Simulation summary

| crystal | symmetry | case | measured | method | remark | result |
|---|---|---|---|---|---|---|
| Mg₆ZnO₇ | R-3m, #166 | (10-10) in-plane biaxial strain of -2.25% | - | PBEsol | - | volume per atom 9.1 Å³ per atom |
| PdNiSn₂ | Pmc2₁, #26 | +1.5% uniaxial strain parallel to [010] | - | PBEsol | doubtful | total energy per atom referenced to zero strain 0.561 meV per atom |
| LiNiSnO₄ | Imma, #74 | - | - | PBE+U | - | E_form -1.76 eV/atom |
| NbW₄ | Fmmm, #69 | - | - | PBEsol | - | a 3.168 angstrom; unit-cell parameter b 4.485 angstrom; lattice constant c 22.53 angstrom; mass per unit volume 17.19 g cm⁻³; average nearest-neighbor distance ⟨dNN⟩ 2.727 angstrom |
| β-quartz SiO₂ | - | - | - | PBE+D3(BJ) | doubtful: it includes the strain energy of another functional's geometry | energy per atom referenced to the C2221 structure -6.27 meV per atom |
| Li₅AgCl₆ | P-3m1, #164 | uniaxially strained by -4.5% along [1-100], zero transverse strain | - | PBEsol | - | total energy per atom referenced to zero strain 7.341 meV per atom; applied uniaxial stress (σ > 0 for tension) -3.199 GPa |
| La3FeAl2O9 | P4/mmm | -1% biaxial strain in the (001) plane | - | PBEsol | - | a 3.735 angstrom; lattice constant c 11.47 angstrom; mass per unit volume 6.959 g cm⁻³; average nearest-neighbor distance ⟨dNN⟩ 2.028 angstrom; shortest La–neighbor distance in the first coordination shell 2.641 angstrom; longest La–X distance (X = first-shell neighbor) 2.682 angstrom |
| InGa₂As₃ | P6₃mc, #186 | at the lattice parameters of InGa₂Sb₃ | - | PBE | - | elastic stiffness coefficient c44 20.35 GPa; isotropic Poisson ratio (VRH) 0.003; longitudinal wave velocity of the polycrystalline aggregate 3.242 km s⁻¹; aggregate shear-wave velocity VS 2.289 km s⁻¹; Debye temperature ΘD from the average sound velocity 232.4 K |
| RuSi | P63/mmc | - | RuSi (phase not stated): formation enthalpy -15.9 kcal/mol (298 K) | TPSS | - | E_form 0.09 eV/atom |
| α-MoSi2 | I4/mmm | - | Debye temperature 684 K | PBEsol | - | aggregate shear-wave velocity VS 5.471 km s⁻¹; Debye temperature ΘD from the average sound velocity 756.5 K |
| Ta₃WC₄ | P2/m, #10 | - | - | LDA | - | density of states N(E) averaged over approximately EF ± 0.4 eV 0.335 states/eV per atom; relative energy E_rel (reference: C2/c ordering) 0.854 meV per atom |
| Hf₃W₃Ga₂ | R32, #155 | (0001) in-plane biaxial strain of +1.5% | - | PET-OMat-S (machine-learned potential) | - | total energy per atom referenced to zero strain 3.540 meV per atom; ⟨σ∥⟩ (tension positive) 2.310 GPa |
| Ti₂InN MAX phase | - | -1.5% uniaxial strain parallel to [0001] | - | r2SCAN | - | density of states N(E) averaged over approximately EF ± 0.2 eV 0.574 states/eV per atom; total energy per atom referenced to zero strain 2.042 meV per atom; applied uniaxial stress (σ > 0 for tension) -2.711 GPa |
| Ag₂TaNbO₆ | R3, #146 | (0001) in-plane biaxial strain of +3% | - | PBE | - | volume per atom 13.0 Å³ per atom |
| PdAu3Sn | P3m1 | -0.75% biaxial strain in the (0001) plane | - | r2SCAN | - | volume per atom 19.6 Å³ per atom |
| SiGe | R-3m | - | - | rev-vdW-DF2 | - | E_form 0.43 eV/atom |
| HfTiO4 | P21212 | -3% biaxial strain in the (001) plane | HfTiO4 (orthorhombic, Pbcn): optical gap 3.42 eV (film, as deposited, indirect allowed transition, XPS Hf:Ti 0.48:0.52, optical absorption) | rSCAN | - | calculated VBM–CBM gap 3.09 eV |
| SrCaTi₂O₆ | Fm-3m, #225 | at the lattice parameters of SrPbTi₂O₆ | - | PBE | - | calculated VBM–CBM gap 1.81 eV |
| SnSiO₄ | Cmmm, #65 | (010) in-plane biaxial strain of +1.2% | - | PBEsol | - | frequency of the lowest Γ-point optical mode (negative values denote imaginary frequencies) 153.6 1/cm |
| Pb₂RuTaO₆ | P4/mmm, #123 | +2% uniaxial strain parallel to [001] | - | MACE-MPA-0 (machine-learned potential) | - | volume per atom 13.5 Å³ per atom |
| MgHg2Zn5Te8 | P3m1 | - | - | PBE | - | E_form -0.43 eV/atom |
| 6H-SiC | - | initial space group P63mc, form 1 | - | MEAM (force field) | - | energy per atom referenced to the R3m structure 0.52 meV per atom |
| ZnSiN₂ | R-3m, #166 | - | - | PBE | - | calculated lowest direct band-gap energy E_dir 2.837 eV |
| In₂Al₃As₄Sb | Cm, #8 | at the lattice parameters of Ga₂Al₃As₄Sb | - | PBEsol | - | average nearest-neighbor distance ⟨dNN⟩ 2.467 angstrom; mean distance between the indium site and the 4 closest atoms 2.542 angstrom |
| TiVGe₂ | Pmm2, #25 | - | - | PBE | - | density of states N(E) averaged over approximately EF ± 0.2 eV 0.670 states/eV per atom; avg. Fermi velocity vF 3.906 10⁵ m/s |
| HfTiSO | P3m1, #156 | - | - | PBEsol | - | E_form -1.95 eV/atom |
| Na₂PdH₂ | I4/mmm, #139 | - | - | rSCAN | doubtful: it includes the strain energy of another functional's geometry | E_form -0.33 eV/atom |
| germanane (GeH) | P-3m1, #164 | - | - | rev-vdW-DF2 | - | K0 21 GPa |
| Ba₂SnTiO₆ | P4/mmm, #123 | (110) in-plane biaxial strain of -1% | - | PBE | - | out-of-plane strain ε⊥ for the (110) orientation 0.589 % |
| CdHgSe₂ | P3m1, #156 | - | - | r2SCAN | doubtful: the gap is so narrow that the bands may be crossed or inverted | calculated lowest direct band-gap energy E_dir 0.127 eV |
| CrPSe₄ | - | 2D form | - | LDA | - | largest local magnetic moment (spin contribution) 3.138 μ_B |
| Sn₂HfZrO₆ | R3m, #160 | - | - | PBEsol | doubtful | mean distance between the tin site and the 3 closest atoms 2.242 angstrom |